Within PBE, orthorhombic CdHgPb$_3$Se$_5$ (#44) is found to have a volume of 36.4 Å³/atom.
Within MACE-MPA-0 (machine-learned potential), CoMo (P-6m2) is found to have a formation energy of 0.21 eV/atom.